First-principles data

## (0 1 0)-oriented PtPdSi₂ surface (Pmc2₁, no. 26), 18.0 Å film
r2SCAN meta-GGA results
average DOS within approximately ±0.2 eV of the Fermi level: 0.412 states/eV per atom

## (0001)-oriented hcp scandium surface, 10.2 Å film
DFT (PBE) results
average DOS within approximately ±0.2 eV of the Fermi level: 2.648 states/eV per atom

## YCuAsP (P4/nmm, no. 129)
r2SCAN meta-GGA results
average DOS within approximately ±0.2 eV of the Fermi level: 0.155 states/eV per atom

## sulfur (S) (Cmmm, no. 65), (0 0 1) facet, 15.5 Å film
r2SCAN meta-GGA results
average DOS within approximately ±0.2 eV of the Fermi level: 0.496 states/eV per atom